Relaxed structures from a DFT study of a neutral Mg atom on In's site in clean InSb(110)

They can include metastable forms and reference structures, such as a clean host or a free molecule. Learned potentials proposed many of the starting structures, and made any amorphous part.

A slab (H12In53MgSb54, net moment 1 μB), relaxed in r2SCAN+rVV10 with the first 24 atoms held:
120
Lattice="13.8336 0 0 0 13.0424 0 0 0 32.5" pbc="T T F"
H 0 1.01 6
H 4.611 1.01 6
H 9.222 1.01 6
H 2.306 3.898 6.024
H 6.917 3.898 6.024
H 11.528 3.898 6.024
H 0 7.532 6
H 4.611 7.532 6
H 9.222 7.532 6
H 2.306 10.419 6.024
H 6.917 10.419 6.024
H 11.528 10.419 6.024
In 0 0 7.429
In 4.611 0 7.429
In 9.222 0 7.429
Sb 2.306 4.891 7.429
Sb 6.917 4.891 7.429
Sb 11.528 4.891 7.429
In 0 6.521 7.429
In 4.611 6.521 7.429
In 9.222 6.521 7.429
Sb 2.306 11.412 7.429
Sb 6.917 11.412 7.429
Sb 11.528 11.412 7.429
In 6.917 3.149 9.665
In 2.306 3.153 9.67
In 11.528 3.151 9.668
In 2.305 9.672 9.667
In 6.916 9.673 9.669
In 11.529 9.672 9.667
Sb 0.001 1.523 9.769
Sb 4.611 1.521 9.771
Sb 9.223 1.521 9.771
Sb 0 8.041 9.772
Sb 4.611 8.042 9.771
Sb 9.222 8.044 9.769
Sb 2.307 4.768 12.001
Sb 6.917 4.769 11.991
Sb 11.528 4.768 11.998
Sb 2.305 11.288 11.996
Sb 6.916 11.29 11.998
Sb 11.53 11.289 11.996
In 0 6.396 12.057
In 4.611 6.398 12.056
In 9.223 6.397 12.051
In 0.001 12.918 12.052
In 4.61 12.917 12.055
In 9.223 12.916 12.055
Sb 0.001 1.52 14.335
Sb 4.61 1.516 14.341
Sb 9.223 1.516 14.34
In 6.916 3.144 14.305
In 11.528 3.149 14.318
In 2.306 3.151 14.324
Sb 0.001 8.035 14.345
Sb 4.611 8.037 14.344
Sb 9.223 8.041 14.335
In 2.305 9.667 14.314
In 6.916 9.669 14.318
In 11.531 9.668 14.315
Sb 2.306 4.766 16.649
Sb 6.916 4.768 16.619
Sb 11.528 4.767 16.64
In 0.001 6.398 16.642
In 4.61 6.399 16.639
In 9.221 6.397 16.623
Sb 2.304 11.289 16.632
Sb 6.916 11.291 16.638
Sb 11.532 11.29 16.633
In 0.002 12.924 16.626
In 4.608 12.919 16.634
In 9.225 12.917 16.632
Sb 0.007 1.528 18.913
Sb 4.61 1.516 18.928
Sb 9.225 1.515 18.926
In 6.917 3.144 18.935
Sb 0.003 8.038 18.935
Sb 4.609 8.04 18.93
Sb 9.219 8.048 18.907
In 11.529 3.15 18.967
In 2.313 3.161 18.986
In 2.307 9.674 18.957
In 6.909 9.676 18.965
In 11.531 9.668 18.954
Sb 6.905 4.786 21.232
In 0.014 6.404 21.23
In 9.229 6.399 21.187
In 4.601 12.929 21.226
In 9.217 12.917 21.216
In 13.828 12.924 21.191
Sb 2.318 4.763 21.319
Sb 11.536 4.763 21.29
In 4.602 6.444 21.252
Sb 2.299 11.279 21.281
Sb 6.908 11.279 21.296
Sb 11.529 11.28 21.275
Sb 0.01 1.539 23.483
Sb 9.222 1.546 23.513
Sb 4.59 1.563 23.522
Sb 0.029 8.043 23.545
Sb 9.237 8.114 23.452
In 6.913 3.183 23.586
Sb 4.629 8.011 23.594
In 2.285 3.224 23.737
In 11.538 3.175 23.663
In 2.35 9.694 23.655
In 6.883 9.703 23.679
In 11.572 9.715 23.659
In 9.383 5.984 25.248
In 0.008 12.45 25.293
In 4.614 12.449 25.308
In 9.224 12.435 25.306
In 0.005 5.891 25.355
Mg 4.221 5.995 25.457
Sb 6.848 4.958 25.781
Sb 2.309 11.08 26.142
Sb 11.538 11.082 26.15
Sb 11.531 4.521 26.181
Sb 6.918 11.082 26.164
Sb 2.156 4.408 26.293

A slab (H12In53MgSb54), relaxed in r2SCAN+rVV10 with the first 24 atoms held:
120
Lattice="13.8336 0 0 0 13.0424 0 0 0 32.5" pbc="T T F"
H 0 1.01 6
H 4.611 1.01 6
H 9.222 1.01 6
H 2.306 3.898 6.024
H 6.917 3.898 6.024
H 11.528 3.898 6.024
H 0 7.532 6
H 4.611 7.532 6
H 9.222 7.532 6
H 2.306 10.419 6.024
H 6.917 10.419 6.024
H 11.528 10.419 6.024
In 0 0 7.429
In 4.611 0 7.429
In 9.222 0 7.429
Sb 2.306 4.891 7.429
Sb 6.917 4.891 7.429
Sb 11.528 4.891 7.429
In 0 6.521 7.429
In 4.611 6.521 7.429
In 9.222 6.521 7.429
Sb 2.306 11.412 7.429
Sb 6.917 11.412 7.429
Sb 11.528 11.412 7.429
In 2.306 3.154 9.671
In 6.917 3.154 9.669
In 11.528 3.154 9.669
In 2.306 9.675 9.669
In 6.917 9.674 9.669
In 11.528 9.674 9.669
Sb 0 1.523 9.77
Sb 4.611 1.522 9.77
Sb 9.222 1.523 9.769
Sb 0.001 8.043 9.769
Sb 4.611 8.043 9.769
Sb 9.222 8.043 9.77
Sb 2.306 4.769 12.001
Sb 6.917 4.771 11.997
Sb 11.528 4.771 11.997
Sb 2.306 11.294 11.995
Sb 6.917 11.293 11.996
Sb 11.529 11.293 11.996
In 0.001 6.401 12.056
In 4.611 6.401 12.057
In 9.223 6.402 12.059
In 0 12.925 12.06
In 4.612 12.925 12.06
In 9.223 12.923 12.057
Sb 0 1.522 14.345
Sb 4.612 1.522 14.345
Sb 9.223 1.524 14.339
In 2.306 3.157 14.33
In 6.916 3.158 14.323
In 11.529 3.158 14.323
Sb 0.001 8.045 14.337
Sb 4.611 8.045 14.337
Sb 9.223 8.047 14.34
In 2.305 9.68 14.32
In 6.916 9.68 14.322
In 11.53 9.68 14.322
Sb 2.306 4.772 16.648
Sb 6.916 4.777 16.638
Sb 11.53 4.777 16.639
In 0.004 6.411 16.637
In 4.608 6.411 16.637
In 9.223 6.411 16.639
Sb 2.306 11.302 16.634
Sb 6.915 11.302 16.638
Sb 11.53 11.302 16.637
In 9.223 12.934 16.641
In 0.003 12.941 16.655
In 4.609 12.94 16.655
Sb 0.012 1.543 18.936
Sb 4.601 1.543 18.936
Sb 9.223 1.539 18.921
Sb 0.001 8.056 18.917
Sb 4.611 8.056 18.918
Sb 9.223 8.053 18.925
In 2.307 3.209 19.023
In 6.911 3.171 18.98
In 11.535 3.171 18.981
In 2.306 9.695 18.971
In 6.915 9.688 18.972
In 11.531 9.688 18.971
In 0.038 6.402 21.2
In 4.574 6.402 21.201
In 9.223 6.405 21.217
In 9.224 12.943 21.217
Sb 6.906 4.776 21.297
Sb 11.539 4.776 21.297
Sb 2.307 11.319 21.274
Sb 6.91 11.308 21.28
Sb 11.537 11.308 21.28
In 0 12.978 21.262
In 4.615 12.978 21.262
Sb 2.306 4.737 21.378
Sb 0.076 1.608 23.526
Sb 4.536 1.609 23.526
Sb 9.223 1.568 23.498
Sb 0.004 8.082 23.479
Sb 4.61 8.083 23.48
Sb 9.224 8.088 23.491
In 6.886 3.163 23.678
In 11.56 3.163 23.677
In 2.307 9.731 23.654
In 6.912 9.725 23.664
In 11.536 9.724 23.663
Mg 2.306 3.298 23.85
In 9.225 5.932 25.286
In 0.047 5.97 25.334
In 4.568 5.97 25.335
In 4.627 12.476 25.267
In 9.221 12.452 25.286
In 13.815 12.475 25.268
Sb 6.905 4.604 26.124
Sb 11.543 4.601 26.125
Sb 2.305 11.12 26.119
Sb 6.916 11.094 26.146
Sb 11.528 11.093 26.146
Sb 2.307 4.699 26.311

A slab (H12In53MgSb54), relaxed in r2SCAN+rVV10 with the first 24 atoms held:
120
Lattice="13.8336 0 0 0 13.0424 0 0 0 32.5" pbc="T T F"
H 0 1.01 6
H 4.611 1.01 6
H 9.222 1.01 6
H 2.306 3.898 6.024
H 6.917 3.898 6.024
H 11.528 3.898 6.024
H 0 7.532 6
H 4.611 7.532 6
H 9.222 7.532 6
H 2.306 10.419 6.024
H 6.917 10.419 6.024
H 11.528 10.419 6.024
In 0 0 7.429
In 4.611 0 7.429
In 9.222 0 7.429
Sb 2.306 4.891 7.429
Sb 6.917 4.891 7.429
Sb 11.528 4.891 7.429
In 0 6.521 7.429
In 4.611 6.521 7.429
In 9.222 6.521 7.429
Sb 2.306 11.412 7.429
Sb 6.917 11.412 7.429
Sb 11.528 11.412 7.429
In 2.306 3.153 9.67
In 6.917 3.153 9.67
In 11.528 3.155 9.671
In 2.306 9.676 9.67
In 6.918 9.675 9.67
In 11.528 9.675 9.67
Sb -0.001 1.522 9.769
Sb 4.611 1.522 9.77
Sb 9.223 1.522 9.769
Sb 0 8.043 9.77
Sb 4.611 8.044 9.767
Sb 9.222 8.043 9.77
Sb 2.307 4.769 11.999
Sb 6.917 4.769 11.999
Sb 11.528 4.775 11.997
Sb 2.305 11.293 11.997
Sb 6.918 11.293 11.997
Sb 11.529 11.291 11.999
In 0.004 6.403 12.06
In 4.612 6.4 12.052
In 9.22 6.403 12.06
In 0 12.924 12.058
In 4.612 12.924 12.06
In 9.224 12.924 12.058
Sb 0 1.528 14.337
Sb 4.612 1.525 14.341
Sb 9.224 1.528 14.337
In 2.309 3.164 14.333
In 6.916 3.164 14.333
In 11.529 3.163 14.324
Sb 0.005 8.04 14.346
Sb 4.612 8.042 14.33
Sb 9.22 8.04 14.346
In 2.309 9.679 14.324
In 6.916 9.679 14.324
In 11.529 9.669 14.321
Sb 11.53 4.782 16.641
Sb 2.304 11.306 16.635
Sb 6.921 11.306 16.635
Sb 11.529 11.286 16.638
In 4.613 12.938 16.646
In 9.231 12.929 16.631
In 13.828 12.929 16.63
Sb 2.321 4.777 16.65
Sb 6.905 4.777 16.651
In 0.013 6.407 16.651
In 4.613 6.449 16.658
In 9.213 6.407 16.65
Sb 0 1.527 18.913
Sb 4.613 1.544 18.924
Sb 9.227 1.527 18.913
Sb 0.017 8.057 18.931
Sb 9.21 8.057 18.931
In 2.296 3.176 19.004
In 6.932 3.176 19.004
In 11.531 3.167 18.974
Sb 4.613 8.036 18.957
In 2.342 9.682 18.96
In 6.886 9.682 18.96
In 11.531 9.669 18.973
In 0.033 6.393 21.216
Mg 4.615 6.44 21.231
In 9.196 6.393 21.215
In 0.01 12.935 21.209
In 4.615 12.944 21.217
In 9.22 12.935 21.209
Sb 2.347 4.801 21.285
Sb 6.881 4.801 21.285
Sb 11.531 4.794 21.279
Sb 2.312 11.288 21.293
Sb 6.917 11.289 21.293
Sb 11.531 11.294 21.282
Sb 0.001 1.561 23.497
Sb 4.616 1.586 23.495
Sb 9.231 1.561 23.497
Sb 0.019 8.097 23.493
Sb 4.616 8.107 23.474
Sb 9.213 8.097 23.492
In 2.294 3.226 23.64
In 6.939 3.226 23.64
In 11.533 3.211 23.657
In 2.334 9.738 23.714
In 6.898 9.738 23.714
In 11.533 9.719 23.671
In 0.015 5.951 25.295
In 4.618 6 25.288
In 9.217 5.951 25.294
In 4.615 12.5 25.311
In 9.237 12.476 25.312
In 13.83 12.476 25.313
Sb 2.324 4.592 26.133
Sb 6.91 4.59 26.133
Sb 11.533 4.594 26.135
Sb 2.308 11.146 26.179
Sb 6.924 11.148 26.178
Sb 11.534 11.095 26.156

A slab (H12In53MgSb54), relaxed in r2SCAN+rVV10 with the first 24 atoms held:
120
Lattice="13.8336 0 0 0 13.0424 0 0 0 32.5" pbc="T T F"
H 0 1.01 6
H 4.611 1.01 6
H 9.222 1.01 6
H 2.306 3.898 6.024
H 6.917 3.898 6.024
H 11.528 3.898 6.024
H 0 7.532 6
H 4.611 7.532 6
H 9.222 7.532 6
H 2.306 10.419 6.024
H 6.917 10.419 6.024
H 11.528 10.419 6.024
In 0 0 7.429
In 4.611 0 7.429
In 9.222 0 7.429
Sb 2.306 4.891 7.429
Sb 6.917 4.891 7.429
Sb 11.528 4.891 7.429
In 0 6.521 7.429
In 4.611 6.521 7.429
In 9.222 6.521 7.429
Sb 2.306 11.412 7.429
Sb 6.917 11.412 7.429
Sb 11.528 11.412 7.429
In 2.306 3.151 9.664
In 6.915 3.154 9.67
In 11.531 3.154 9.67
In 2.307 9.675 9.671
In 6.918 9.675 9.67
In 11.528 9.675 9.669
Sb 0 1.519 9.771
Sb 4.612 1.519 9.771
Sb 9.223 1.525 9.768
Sb 0 8.043 9.77
Sb 4.612 8.043 9.77
Sb 9.223 8.041 9.772
Sb 2.307 4.767 11.986
Sb 6.914 4.765 12.001
Sb 11.532 4.764 12.001
Sb 2.307 11.295 11.996
Sb 6.919 11.297 11.994
Sb 11.528 11.297 11.993
In 0.004 6.401 12.059
In 4.611 6.402 12.06
In 9.224 6.391 12.056
In 0.002 12.929 12.068
In 4.612 12.93 12.068
In 9.224 12.93 12.059
Sb 9.224 1.525 14.344
In 2.308 3.19 14.335
In 6.91 3.152 14.331
In 11.54 3.152 14.332
Sb 9.224 8.031 14.339
Sb 4.616 8.052 14.335
Sb 13.832 8.052 14.334
In 2.308 9.685 14.326
In 6.927 9.674 14.311
In 11.523 9.674 14.311
Sb 0.013 1.521 14.351
Sb 4.601 1.522 14.352
Sb 6.907 4.778 16.643
Sb 11.543 4.778 16.643
In 0.036 6.402 16.62
In 4.582 6.399 16.621
In 9.226 6.393 16.639
Sb 2.309 11.311 16.634
Sb 6.923 11.286 16.629
Sb 11.528 11.286 16.629
In 9.227 12.927 16.643
Sb 2.307 4.754 16.662
In 4.633 12.939 16.669
In 13.821 12.939 16.668
Sb 9.227 1.541 18.916
Sb 0.045 1.554 18.914
Sb 4.574 1.554 18.915
Sb 0.01 8.044 18.918
Sb 4.61 8.043 18.919
Sb 9.226 8.052 18.919
In 6.895 3.13 18.963
In 11.561 3.131 18.963
Mg 2.312 3.181 18.976
In 2.311 9.691 18.962
In 6.914 9.68 18.967
In 11.541 9.68 18.967
In 0.041 6.423 21.234
In 4.582 6.423 21.235
In 9.229 6.41 21.209
In 9.228 12.94 21.203
In 4.632 12.958 21.183
In 13.828 12.958 21.182
Sb 2.311 4.765 21.264
Sb 6.908 4.787 21.264
Sb 11.547 4.787 21.263
Sb 2.312 11.314 21.277
Sb 6.923 11.292 21.289
Sb 11.533 11.294 21.287
Sb 0.024 1.583 23.485
Sb 4.602 1.582 23.485
Sb 9.229 1.581 23.484
Sb 0.004 8.103 23.514
Sb 4.622 8.102 23.516
Sb 9.231 8.081 23.504
In 6.914 3.217 23.647
In 11.546 3.217 23.647
In 2.313 3.272 23.666
In 2.314 9.748 23.662
In 6.933 9.734 23.68
In 11.529 9.737 23.679
In 9.232 5.937 25.305
In 0.02 5.957 25.313
In 4.61 5.955 25.315
In 0.008 12.489 25.29
In 4.617 12.488 25.289
In 9.228 12.49 25.294
Sb 6.92 4.578 26.141
Sb 11.544 4.578 26.14
Sb 2.313 11.124 26.146
Sb 2.313 4.589 26.187
Sb 6.924 11.128 26.152
Sb 11.533 11.131 26.151

A slab (H12In53MgSb54), relaxed in r2SCAN+rVV10 with the first 24 atoms held:
120
Lattice="13.8336 0 0 0 13.0424 0 0 0 32.5" pbc="T T F"
H 0 1.01 6
H 4.611 1.01 6
H 9.222 1.01 6
H 2.306 3.898 6.024
H 6.917 3.898 6.024
H 11.528 3.898 6.024
H 0 7.532 6
H 4.611 7.532 6
H 9.222 7.532 6
H 2.306 10.419 6.024
H 6.917 10.419 6.024
H 11.528 10.419 6.024
In 0 0 7.429
In 4.611 0 7.429
In 9.222 0 7.429
Sb 2.306 4.891 7.429
Sb 6.917 4.891 7.429
Sb 11.528 4.891 7.429
In 0 6.521 7.429
In 4.611 6.521 7.429
In 9.222 6.521 7.429
Sb 2.306 11.412 7.429
Sb 6.917 11.412 7.429
Sb 11.528 11.412 7.429
In 2.306 3.181 9.682
In 6.907 3.152 9.673
In 11.539 3.152 9.673
In 2.307 9.68 9.674
In 6.923 9.672 9.665
In 11.524 9.672 9.665
Sb 0.01 1.517 9.773
Sb 4.602 1.517 9.773
Sb 9.223 1.525 9.77
Sb 9.223 8.034 9.774
Sb 4.616 8.05 9.766
Sb 13.83 8.051 9.766
Sb 2.306 4.744 12.018
Sb 6.904 4.769 12.003
Sb 11.543 4.769 12.002
In 0.036 6.391 12.036
In 4.578 6.391 12.037
Sb 2.307 11.305 11.994
Sb 6.921 11.285 11.991
Sb 11.527 11.286 11.991
In 9.224 6.38 12.056
In 4.628 12.934 12.081
In 9.225 12.922 12.056
In 13.822 12.934 12.08
Sb 0.043 1.543 14.333
Sb 4.571 1.543 14.333
Sb 9.224 1.532 14.333
In 6.891 3.119 14.312
In 11.559 3.12 14.311
Mg 2.308 3.17 14.32
Sb 0.007 8.033 14.334
Sb 4.607 8.033 14.334
Sb 9.224 8.039 14.333
In 2.308 9.681 14.312
In 6.913 9.669 14.313
In 11.538 9.668 14.313
Sb 2.308 4.765 16.607
Sb 6.906 4.784 16.614
Sb 11.545 4.785 16.613
In 0.037 6.41 16.649
In 4.582 6.409 16.649
In 9.226 6.398 16.625
Sb 2.309 11.314 16.626
Sb 6.923 11.293 16.634
Sb 11.528 11.293 16.633
In 4.63 12.945 16.597
In 9.226 12.933 16.622
In 13.823 12.944 16.597
Sb 0.017 1.545 18.9
Sb 4.603 1.544 18.9
Sb 9.227 1.548 18.906
In 2.311 3.216 18.949
In 6.912 3.175 18.942
In 11.543 3.176 18.942
Sb 0 8.074 18.923
Sb 4.619 8.073 18.923
Sb 9.226 8.051 18.914
In 2.311 9.705 18.953
In 6.929 9.696 18.968
In 11.525 9.696 18.968
In 0.008 6.436 21.211
In 4.613 6.436 21.212
In 9.227 6.424 21.21
In 0.006 12.967 21.197
In 4.615 12.967 21.198
In 9.227 12.966 21.204
Sb 2.31 4.787 21.3
Sb 6.917 4.785 21.273
Sb 11.536 4.785 21.274
Sb 2.31 11.317 21.278
Sb 6.922 11.32 21.283
Sb 11.532 11.32 21.283
Sb 0.007 1.577 23.503
Sb 4.615 1.578 23.503
Sb 9.228 1.583 23.502
Sb 0.006 8.103 23.506
Sb 4.618 8.103 23.506
Sb 9.229 8.101 23.499
In 2.311 3.224 23.682
In 6.92 3.225 23.662
In 11.537 3.225 23.663
In 2.312 9.749 23.661
In 6.924 9.748 23.664
In 11.534 9.748 23.665
In 0.008 5.962 25.309
In 4.616 5.962 25.309
In 9.229 5.961 25.302
In 0.003 12.477 25.305
In 4.616 12.477 25.304
In 9.226 12.482 25.303
Sb 2.312 4.599 26.169
Sb 6.923 4.596 26.15
Sb 11.534 4.596 26.152
Sb 2.31 11.113 26.154
Sb 6.923 11.114 26.155
Sb 11.53 11.115 26.156
